First-principles data

harmonic transition-state theory on r2SCAN+rVV10//rev-vdW-DF2 predicts that the elementary step CCH₂CH₂CH(O)CHC* + O* → CCH₂CHCH(O)CHC* + OH* on Ru(0001) (remark: the same calculation in rev-vdW-DF2 missed its lab check on barriers) has a base-10 logarithm of the per-site forward rate constant in s⁻¹ at 200 °C and unit coverages of -10.8, a base-10 logarithm of the per-site forward rate constant in s⁻¹ at 300 °C and unit coverages of -6.5, a base-10 logarithm of the per-site forward rate constant in s⁻¹ at 400 °C and unit coverages of -3.5 and a log10(k_rev/s⁻¹) at 300 °C, per site at unit coverages of 3.1. harmonic transition-state theory on rev-vdW-DF2 gives cyclo[CCCHCHCH](ads) → CHCHCHCC(ads) on Mo(111) (remark: this method missed its lab check on barriers) a log10(k_f/s⁻¹) at 200 °C of 4.4, a log10(k_f/s⁻¹) at 300 °C of 6.0, a log10(k_f/s⁻¹) at 400 °C of 7.1 and a common logarithm of the rate constant of the back reaction in s⁻¹ at 300 °C of 3.1.